Computed values

r2SCAN+SOC predicts that AgCa2 [I4/mcm, tetragonal] has a density of states within about 0.2 eV of the Fermi level of 0.719 states/eV per atom.
hybrid DFT (HSE06) predicts that CoPt2Al4 [R-3m] (+2.4% biaxial strain in the (0001) plane, other dimensions held) has a density of states within about 0.2 eV of the Fermi level of 0.138 states/eV per atom, an energy relative to the unstrained cell of 20.43 meV/atom and a mean in-plane stress, positive in tension of 8.866 GPa.
LDA+SOC gives AgSiSr [P63/mmc, hexagonal] a density of states within about 0.2 eV of the Fermi level of 0.857 states/eV per atom.
MS-PBEl predicts that AgCdLiO2 [P3m1, trigonal] has a density of states within about 0.2 eV of the Fermi level of 0.469 states/eV per atom.
hybrid DFT (HSE06) predicts that Ba3InO [Pm-3m] (+2% biaxial strain in the (001) plane) has a density of states within about 0.2 eV of the Fermi level of 0.838 states/eV per atom.
PBEsol+SOC gives Al4Ti5Y [P4/mmm, tetragonal] a density of states within about 0.2 eV of the Fermi level of 1.040 states/eV per atom.
DFT (LDA) gives Hf2AlSi2 [Immm] (-1.6% biaxial strain in the (010) plane) a density of states within about 0.2 eV of the Fermi level of 0.395 states/eV per atom.
vdW-DF-cx gives La2AuAg3 [Pmm2] (at 1 GPa) a density of states within about 0.2 eV of the Fermi level of 0.878 states/eV per atom.